Calculated properties

* Ni (Fm-3m): RPBE on rescaled PBEsol geometries (remark: not checked against measurements) bulk ballistic conductance per area at 300 K (along [011]) 1.74 ×10¹⁵ S/m²